[HSE06 ΔSCF on r2SCAN+rVV10 geometries] bare GaAs(110), surface As atom (bonded to 2 Ga, and to O of the adsorbate; 1.2 Å above the adsorbate-free surface's top heavy atom) beside intact adsorbed O2, coverage 0.74 per nm² (remark: its lab check passed, but had no case like this; its calibration, in a metal, may not carry over; a bond of the surface opens): core-level As 3d5/2 binding energy (from the vacuum level of the adsorbate-free surface, calibrated to one measured line) = 46.53 eV